DFT results

CaMnO6Si2 (#148) by DD-RSH-CAM → magnetic moment 0.50 μB per atom
Mn3Nb2Sc (#123), P = 2 GPa by SCAN (remark: doubtful: the cells may be in different spin or electronic states, so their differences needn't come from the stated change) → magnetic moment 0.34 μB per atom
FeLaO9Ru2Sr2 (#164) by DFT-r2SCAN → magnetic moment 0.60 μB per atom
AlMn3V2 (#65), ε_[100] = +1.6%, uniaxial by DFT-r2SCAN (remark: doubtful) → magnetic moment 0.68 μB per atom
anti-ThCr2Si2-type BiGd2O2, ε_[001] = +1%, uniaxial by HSE12 → magnetic moment 2.81 μB per atom
AlCo2Fe8Sn (#139) by DFT-PBEsol → magnetic moment 1.58 μB per atom
CGdSn (#129) by DFT-PBEsol → magnetic moment 2.25 μB per atom
F6OsRb (#166) by MGGAC → magnetic moment 0.38 μB per atom
rubidium hexafluoroiridate(V) (RbIrF6) (#166) by DFT-r2SCAN → magnetic moment 0.25 μB per atom
HfN4VZr2 (#47), using the HfZr2TiN4 cell parameters by DFT-HSE06 → magnetic moment 0.27 μB per atom
Eu2Cu2SiGe (P-6m2), on the lattice of Ca2Cu2SiGe by DFT-PBEsol → magnetic moment 2.18 μB per atom
FeNiPt (#107) by DFT (LDA) → magnetic moment 1.20 μB per atom
AlIrNbTi (#216) by DFT-HSE06 (remark: not the ground state) → magnetic moment 0.75 μB per atom
C2MgMnO6 (#148), -1% equibiaxial strain in (10-10) by DFT (LDA) → magnetic moment 0.50 μB per atom
Co3Ir (#187) by SOGGA11 → magnetic moment 1.29 μB per atom
MgFeO4 (Pnc2) by r²SCAN+SOC → magnetic moment 0.33 μB per atom
MoS2Se2V (#156), P = 3 GPa by HSE06+D3(BJ) → magnetic moment 0.17 μB per atom
CoTi2 (#139) by r²SCAN+rVV10 → magnetic moment 0.18 μB per atom
Fe3GaSi2 (P6/mmm), +1.6% biaxial strain in the (0001) plane, other dimensions held by DFT-r2SCAN → magnetic moment 0.00 μB per atom
Al3Fe2Mn (#65) by DFT (LDA) → magnetic moment 0.00 μB per atom
FeO6OsSr (#149) by PBEsol+U → magnetic moment 0.43 μB per atom
AgCoIrNi (#25) by DFT-r2SCAN → magnetic moment 0.92 μB per atom
As2EuMg2 (#164), -1.5% equibiaxial strain in (0001) by PBEsol+SOC → magnetic moment 1.39 μB per atom
CuNi3 (#139) by DFT-r2SCAN → magnetic moment 0.48 μB per atom